Computed values

| crystal | space group | case | theory | remark | energy of substitution [eV] |
|---|---|---|---|---|---|
| MgCd2Se3 | P1 | bismuth substituting for selenium (site 1 of 6), 1 in 12 | PBEsol | - | 2.98 |
| Pd2BiTe3 | P-3m1 | I substituting for Te, 1 in 18 | PBEsol | - | 0.18 |
| SrNb5O8 | P4/m | zirconium substituting for niobium (4-fold site), 1 in 10 | PBEsol | - | 0.01 |
| Rb2LiAlF6 | P-3m1 | silicon substituting for aluminum, 1 in 6 | PBEsol | - | 4.77 |
| In2Al3PAs4 | R3m | Ga substituting for In (site 2 of 2), 1 in 8 | r²SCAN+D3(BJ) | - | -0.31 |
| LaCoC2 | Cc | Mn substituting for Co, 1 in 8 | r²SCAN+rVV10 | - | 0.35 |
| alpha-cristobalite SiO2 | P41212 | selenium substituting for silicon, 1 in 8 | PET-OMat-S+D3(BJ) (machine-learned potential) | - | 7.83 |
| TaTi2C3 | P-3m1 | phosphorus substituting for carbon (next to 3 Ta and 3 Ti), 1 in 12 | rev-vdW-DF2 | doubtful: it includes the strain energy of another functional's geometry | 1.58 |
| ordered Si0.5Sn0.5 | F-43m | gallium substituting for tin, 1 in 16 | SevenNet-0+D3(BJ) (machine-learned potential) | - | -0.20 |
| LaNiGa3 | I4mm | Y substituting for La, 1 in 5 | PET-MAD-S 1.6 (machine-learned potential) | - | 0.10 |
| Cr5Pt3 | Cmmm | gold substituting for platinum (next to 8 Cr and 4 Pt), 1 in 12 | PBEsol | doubtful | 1.01 |
| MoCu3Se4 | P-43m | phosphorus substituting for selenium, 1 in 16 | r2SCAN | - | -0.20 |
| Sc10Sn3Sb3 | P31m | aluminum substituting for antimony, 1 in 9 | rev-vdW-DF2 | doubtful: it includes the strain energy of another functional's geometry | 1.19 |
| SrRu2GeP | I4mm | palladium substituting for ruthenium, 1 in 10 | PBEsol | - | -0.40 |
| K2MnGeF6 | R-3 | silver substituting for germanium, 1 in 4 | r²SCAN+rVV10 | doubtful: it includes the strain energy of another functional's geometry | 0.62 |
| TiNiAl5 | R3m | hafnium substituting for titanium, 1 in 4 | LDA | doubtful: it includes the strain energy of another functional's geometry | 0.22 |
| Ag2ZnSiO4 | Pc | rhenium substituting for zinc, 1 in 4 | PBEsol | doubtful: two programs disagree under PBEsol | 3.58 |
| RbICl6 | C2/m | fluorine substituting for chlorine (site 1 of 2), 1 in 24 | PBEsol | - | -1.59 |
| Ga6PAs2Sb3 | P1 | silicon substituting for antimony (site 3 of 3), 1 in 6 | HSE06 | doubtful: it includes the strain energy of another functional's geometry | 0.88 |
| Sr2Pt3AgAl4 | P-4m2 | La substituting for Sr, 1 in 8 | SOGGA | - | -0.67 |
| CaHf4S8 | R-3m | Mo substituting for Hf (site 1 of 2), 1 in 8 | PET-OMat-S (machine-learned potential) | - | 2.96 |
| Zr6C5 | C2/m | Ge substituting for C (site 1 of 3), 1 in 15 | r2SCAN | - | 2.80 |
| Ru3Sn7 | Im-3m | iron substituting for tin (7-fold site), 1 in 28 | r²SCAN+rVV10 | - | 1.49 |
| Ru2B3 | P63/mmc | chromium substituting for ruthenium, 1 in 16 | LDA | doubtful: it includes the strain energy of another functional's geometry | 0.00 |
| MgLa2Sn8 | Cmmm | Sb substituting for Sn (site 2 of 3), 1 in 24 | r2SCAN | - | -0.24 |
| UAu2Sn | R-3m | Pb substituting for Sn, 1 in 8 | PET-OMat-S (machine-learned potential) | - | 0.58 |
| A15 Nb3Te | - | iodine substituting for tellurium, 1 in 8 | optB86b-vdW | doubtful: it includes the strain energy of another functional's geometry | 1.68 |
| Ag2CdGeS4 | Pmn21 | arsenic substituting for sulfur (site 2 of 3), 1 in 16 | r2SCAN | - | 1.62 |
| Bi4Ta2O11 | P-1 | selenium substituting for oxygen (site 4 of 11), 1 in 22 | r2SCAN | - | 3.48 |
| FeCoPd2P2 | P-4m2 | silver substituting for palladium, 1 in 8 | PBEsol | - | 1.05 |
| MgMnP | P4/nmm | lead substituting for magnesium, 1 in 8 | r2SCAN | - | 2.15 |
| Ta5In | C2/m | vanadium substituting for tantalum (site 1 of 3), 1 in 20 | MACE-MPA-0 (machine-learned potential) | - | 0.00 |